{"compound": "a shorted capacitor of tetragonal (P4mm) BaTiO3 (001) between VN(001) electrodes", "system": "16 cation planes thick, ending in TiO2 below and BaO above, rock-salt VN strained to fit the film, abrupt single-domain model, polarized toward the top interface", "method": "r2SCAN+rVV10", "remark": "not checked against measurements", "out-of-plane strain ε_zz in the middle of the film (vs. bulk at the same in-plane lattice constants) [%]": 0.0, "bulk value of the average out-of-plane cation–anion polar shift [Å]": 0.14}